Calculated properties

Task: estimate the HSE06 on r2SCAN+rVV10 geometries result for AlN with 8.33% of anion sites occupied by P, in the layered hexagonal form held flat (stress-free, Al48P4N44 cell) (remark: this method missed its lab check).
Answer: theoretical bandgap (counting any defect levels) 3.9 eV

Task: estimate the PBEsol result for layered hexagonal Zn$_{0.67}$Mg$_{0.33}$O doped with 8.33 cat% Ca, held flat (stress-free, one quasi-random Zn28Mg16Ca4O48 cell) (remark: the same calculation in HSE06 missed its lab check).
Answer: theoretical bandgap (counting any defect levels) 1.5 eV

Q: What does rev-vdW-DF2 with spin-orbit coupling give for a van der Waals heterostructure of monolayer HfSe$_{2}$ on polar monolayer Al$_{2}$Se$_{3}$ (α-In$_{2}$Se$_{3}$ structure) (1×1 on 1×1 cells, the polar layer strained to fit, the polar layer's dipole away from HfSe2, which lies on its sixfold side) (remark: not checked against measurements)?
A: The theoretical bandgap is 0.3 eV.

Task: estimate the HSE06 on r2SCAN+rVV10 geometries result for Al- and V-codoped o-ZrO$_{2}$ (Pca2₁), Al at 3.12% and V at 3.12% of the cation sublattice (stress-free, one quasi-random Zr30AlVO64 cell, uniform polarization reversal through the tetragonal structure).
Answer: theoretical bandgap (at the transition state) 3.7 eV

Q: What does r2SCAN+rVV10 give for perovskite BaZrO3 with 1 Zr vacancy and 2 O vacancies in 8 formula units (lowest arrangement found, stress-free, space group Pm) (remark: not checked against measurements)?
A: The theoretical bandgap is 3.0 eV.

Q: What does PBEsol give for zinc and hafnium co-doped AlN, hexagonal BN-like polymorph with planarity enforced, 16.7% and 16.7% of cation sites respectively (clamped to the wurtzite phase's (0001) plane at -1% biaxial strain, one quasi-random Al32Zn8Hf8N48 cell) (remark: the same calculation in HSE06 missed its lab check)?
A: The theoretical bandgap (counting any defect levels) is 1.1 eV.

Task: estimate the LDA result for GaN in the NaCl (B1) structure containing 4.17% lithium and 8.33% titanium on the metal sites (stress-free, one quasi-random Ga42Ti4Li2N48 cell) (remark: the same calculation in HSE06 missed its lab check).
Answer: theoretical bandgap (counting any defect levels) 1.1 eV

Task: estimate the HSE06 on r2SCAN+rVV10 geometries result for polar orthorhombic ZrO$_{2}$ (Pca2₁) with N on 3.12% of anion sites, charge-compensated by vacancies on 1.56% of O sites ((001) film at +2% biaxial strain, Zr32O61N2 cell, lowest unconstrained path found for polarization reversal in 32 formula units).
Answer: theoretical bandgap (at the transition state) 4.6 eV

Task: estimate the HSE06 on r2SCAN+rVV10 geometries result for polar orthorhombic (Pca21) Hf0.5Zr0.5O2 with Be on 3.12% of the cation sites and compensating vacancies on 1.56% of the O sites (clamped to the polar phase's (111) plane at 0% biaxial strain, in its own lowest orientation, one quasi-random Zr16Hf15BeO63 cell) (remark: not checked against measurements).
Answer: theoretical bandgap (counting any defect levels) 5.4 eV

Task: estimate the r2SCAN+rVV10 result for a (110) superlattice of perovskite BaTiO3 and BaZrO3 (2 and 2 cation planes in turn, stress-free, space group Pma2) (remark: not checked against measurements).
Answer: theoretical bandgap 2.8 eV

Q: What does HSE06 on r2SCAN+rVV10 geometries give for perovskite PbTiO3 ((110) film at 0% biaxial strain, space group P1) (remark: not checked against measurements)?
A: The theoretical bandgap is 3.0 eV.

Task: estimate the LDA result for (Zn, W) co-doped monoclinic Hf$_{0.5}$Zr$_{0.5}$O$_{2}$ (P21/c) with 3.12% Zn and 3.12% W on the cation sites (stress-free, one quasi-random Hf15Zr15ZnWO64 cell) (remark: not checked against measurements).
Answer: theoretical bandgap (counting any defect levels) 2.3 eV

Q: What does r2SCAN+rVV10 give for a bilayer of GaSe-type Ga2SSe (S-Ga-Ga-Se from the bottom) on GaSe in AbbA CbbC stacking (sites lettered from the bottom, anions in capitals, strained to a common lattice) (remark: not checked against measurements)?
A: The theoretical bandgap is 2.0 eV.

Q: What does HSE06 give for (Ca, Mo) co-doped monoclinic HfO$_{2}$ (P21/c) with 3.12% Ca and 3.12% Mo on the cation sites (stress-free, one quasi-random Hf30CaMoO64 cell) (remark: not checked against measurements)?
A: The theoretical bandgap (counting any defect levels) is 3.0 eV.

Q: What does HSE06 on r2SCAN+rVV10 geometries give for 1L CuYP$_{2}$S$_{6}$ (CuInP$_{2}$S$_{6}$ prototype) (relaxed from a polar start, dipole pointing up) (remark: not checked against measurements; another form is lower than the polar one)?
A: The theoretical bandgap is 3.2 eV.

Q: What does HSE06 on r2SCAN+rVV10 geometries give for Se-substituted polar orthorhombic ZrO$_{2}$ (Pca2_1) with Se on 3.12% of the anion sites (stress-free, Zr32O62Se2 cell, lowest unconstrained path found for polarization reversal in 32 formula units)?
A: The theoretical bandgap (at the transition state) is 3.1 eV.

Task: estimate the PBEsol result for polar Pca2₁ Hf$_{0.5}$Zr$_{0.5}$O$_{2}$ containing Ba on 6.25% of cation sites together with compensating O-site vacancies on 3.12% of O sites ((001) film at 0% biaxial strain, one quasi-random Hf15Zr15Ba2O62 cell) (remark: not checked against measurements).
Answer: theoretical bandgap (counting any defect levels) 3.7 eV

Q: What does HSE06 on r2SCAN+rVV10 geometries give for polar orthorhombic (Pca21) ZrO2 with La on 6.25% of the cation sites and compensating vacancies on 1.56% of the O sites ((111) film at +2% biaxial strain, one quasi-random Zr30La2O63 cell) (remark: not checked against measurements)?
A: The theoretical bandgap (counting any defect levels) is 4.9 eV.

Task: estimate the HSE06 on r2SCAN+rVV10 geometries result for polar orthorhombic (Pca21) Hf0.5Zr0.5O2 with La on 6.25% of the cation sites and W on 3.12% of the cation sites (stress-free, one quasi-random Zr15Hf14La2WO64 cell) (remark: not checked against measurements).
Answer: theoretical bandgap (counting any defect levels) 4.0 eV

Q: What does LDA give for zinc blende Al0.67Sc0.33N with Ca on 2.08% of the cation sites and Si on 2.08% of the cation sites (stress-free, one quasi-random Al30Sc16SiCaN48 cell) (remark: the same calculation in HSE06 missed its lab check)?
A: The theoretical bandgap (counting any defect levels) is 2.3 eV.

Q: What does HSE06 on r2SCAN+rVV10 geometries give for polar Pca2₁ ZrO$_{2}$ containing Ga on 6.25% of cation sites together with compensating O-site vacancies on 1.56% of O sites ((001) film at -2% biaxial strain, one quasi-random Zr30Ga2O63 cell, lowest unconstrained path found for polarization reversal in 32 formula units)?
A: The theoretical bandgap (at the transition state) is 4.9 eV.

Q: What does HSE06 on r2SCAN+rVV10 geometries give for AlN (wurtzite), Be content 4.17% and Sn content 4.17% of cation sites (stress-free, one quasi-random Al44Be2Sn2N48 cell, uniform polarization reversal through the layered hexagonal structure)?
A: The theoretical bandgap (at the transition state) is 4.1 eV.

Task: estimate the HSE06 on r2SCAN+rVV10 geometries result for a bilayer of GaSe-type GaInS2 (S-Ga-In-S from the bottom) on SnSe2 in AbC AbbA stacking (sites lettered from the bottom, anions in capitals, strained to a common lattice) (remark: not checked against measurements).
Answer: theoretical bandgap 1.4 eV

Q: What does HSE06 on r2SCAN+rVV10 geometries give for Li-Hf codoped zincblende GaN with 8.33% and 16.7% of the cations replaced, respectively (stress-free, one quasi-random Ga36Hf8Li4N48 cell) (remark: this method missed its lab check)?
A: The theoretical bandgap (counting any defect levels) is 1.7 eV.